Simulation summary

Q: What does ωB97M-V//PBE0-D3(BJ) give for the gas-phase reaction Sb(NMe2)3 → SbH(NMe2)2 + MeN=CH2 (remark: not checked against measurements)?
A: The reaction enthalpy at 298 K is 108.6 kJ/mol, the Gibbs energy of reaction at 298 K and 1 bar is 56 kJ/mol, the Gibbs energy of reaction at 500 K and 1 bar is 19 kJ/mol and the Gibbs energy of reaction at 700 K and 1 bar is -18 kJ/mol.

Q: What does PBE0-D3(BJ) give for the gas-phase reaction RuI3 + NH3 → RuI2(NH2) + HI (remark: not checked against measurements)?
A: The reaction enthalpy at 298 K is 85.1 kJ/mol and the reaction entropy at 298 K and 1 bar is -11 J/(mol K).

Q: What does CCSD(T)//PBE0-D3(BJ) give for the gas-phase reaction Al(NMe2)3 → AlH(NMe2)2 + MeN=CH2 (remark: not checked against measurements)?
A: The reaction enthalpy at 298 K is 164.9 kJ/mol.

Q: What does ωB97M-V//PBE0-D3(BJ) give for the gas-phase reaction Ti(NMe2)4 + H2 → TiH(NMe2)3 + HNMe2 (remark: not checked against measurements)?
A: The reaction enthalpy at 298 K is 81.3 kJ/mol, the Gibbs energy of reaction at 298 K and 1 bar is 67 kJ/mol, the Gibbs energy of reaction at 500 K and 1 bar is 56 kJ/mol and the Gibbs energy of reaction at 700 K and 1 bar is 45 kJ/mol.